Simulation summary

Task: estimate the optB88-vdW+U result for ordered YHf0.5Ti0.5NO2 (space group C2) (remark: doubtful: the cell and its end members may not have kept one structure).
Answer: energy of mixing ΔE_mix (reference states: YTiNO2 and YHfNO2, both in space group I212121) 3.899 meV per atom